{"compound": "tantalum", "space_group": "Im-3m", "system": "N(i), NH3 and H2 partial pressures of 1 bar each, compound formation neglected", "method": "r2SCAN", "remark": "this method missed its lab check on heats of solution; beyond the dilute limit, so only a formal value", "log10 of the nitrogen solubility (atoms per host atom) at 100 °C": 32.3, "log10 of the nitrogen solubility (atoms per host atom) at 400 °C": 18.7, "log10 of the nitrogen solubility (atoms per host atom) at 800 °C": 12.5}